Computed values

crystal & symmetry & case & theory & remark & result & experimental value \\
\hline
Ag1 S2 Sc1 & P3m1 & with the lattice vectors of AgAlS$_{2}$ & GGA-PBEsol & - & theoretical band gap 0.71 eV & - \\
Zn2OS & Pmmn & - & HSE & - & density 5.447 g/cm³; mean distance to the nearest neighbour 2.102 Å; lattice constant a 3.552 Å; lattice constant b 4.052 Å; lattice constant c 7.576 Å; mean distance from Zn to its nearest neighbour 2.025 Å & - \\
Ca1 Mg1 Mo1 O6 Sr1 & F$\bar{4}$3m & - & LDA & - & formation energy -3.09 eV/atom & - \\
Pb6 S3 Se2 Te1 & C2/m & - & r²SCAN & - & formation energy -0.64 eV/atom & - \\
Co2 In2 Sr1 & I4/mmm & - & r²SCAN & - & density 6.779 g/cm³; mean distance to the nearest neighbour 2.704 Å; lattice constant a 4.481 Å; lattice constant c 10.62 Å; mean distance from the In site to its 4 nearest neighbours 2.512 Å & - \\
Ag2 Ca1 S2 & P$\bar{3}$m1 & - & PBEsol+D3(BJ) & - & formation energy -1.05 eV/atom & - \\
Mo2 Ni1 Pt1 & Pmm2 & with the lattice vectors of Mo$_{2}$PtAg & HSE12s & - & density of states within about 0.2 eV of the Fermi level 0.560 states/eV per atom; mean Fermi velocity 4.526 10⁵ m/s & - \\
Al1 Fe1 Ni1 Ti1 & F$\bar{4}$3m & +4.5% (001) biaxial strain & LDA & - & volume 12.3 Å³/atom & - \\
Ge1 Si1 V1 & I4mm & - & WC & - & theoretical band gap 0.00 eV & - \\
Al2 Y1 Zn3 & P6/mmm & - & HSE & - & lowest optical phonon at the zone centre (negative if imaginary) 56.03 cm⁻¹ & - \\
Li2 Nb1 O6 Sb1 & R$\bar{3}$ & - & SevenNet-0 (machine-learned potential) & - & lowest optical phonon at the zone centre (negative if imaginary) 129.6 cm⁻¹ & - \\
Mo1 Rh2 W1 & Pmm2 & - & GGA-PBEsol & without LO-TO splitting & highest zone-center phonon frequency 227 cm-1 & - \\
Cu2 In1 O2 Sc1 Te2 & P4mm & pressurized to 5 GPa & PET-OMat-S (machine-learned potential) & - & lowest optical phonon at the zone centre (negative if imaginary) 50.04 cm⁻¹ & - \\
As1 Co1 O4 & C2/m & +2.4% (100) biaxial strain & rVV10 & - & theoretical smallest direct gap 1.052 eV & - \\
Au1 Fe1 O6 Sr2 & R$\bar{3}$ & - & MACE-MPA-0 (machine-learned potential) & not the ground state & bulk modulus 128 GPa & - \\
Cd3 S4 Se1 Zn2 & R3m & -1.5% axial strain in the [11$\bar{2}$0] direction & GGA-PBEsol & - & lowest optical phonon at the zone centre (negative if imaginary) 25.93 cm⁻¹ & - \\
K1 Se8 & I$\bar{4}$m2 & - & MS-B86bl & - & volume 43.1 Å³/atom & - \\
Ge1 Na2 S3 Se1 Zn1 & Cm & - & MS-B86bl & - & theoretical band gap 1.66 eV & - \\
Ga1 Mn1 Rh2 & Fm$\bar{3}$m & -0.75% axial strain in the [001] direction & r2SCAN+rVV10 & - & density of states within about 0.2 eV of the Fermi level 0.587 states/eV per atom; mean Fermi velocity 3.087 10⁵ m/s; spin polarisation near the Fermi level 65.23 %; largest spin moment on one atom 3.808 μB; energy relative to the unstrained cell 0.451 meV/atom; uniaxial stress, positive in tension -1.474 GPa & - \\
BaNiGa2 & R-3m & on the lattice of BaIrGa2 & revTPSS & - & density of states within about 0.2 eV of the Fermi level 0.813 states/eV per atom; mean Fermi velocity 4.039 10⁵ m/s & - \\
Al1 Au4 & I4/m & - & HISS & - & theoretical band gap 0.00 eV & Al1 Au4 (P213): band gap = 0 eV (a metal, no gap) \\
In3BN2P2 & Pm & - & rSCAN & - & density of states within about 0.2 eV of the Fermi level 0.061 states/eV per atom & - \\
Ga1 Se2 Y1 & R$\bar{3}$m & - & TASK & - & mean electron effective mass 0.63 m_e & - \\
La6 O2 Pb3 & I4/mmm & - & LDA & - & volume 27.8 Å³/atom & - \\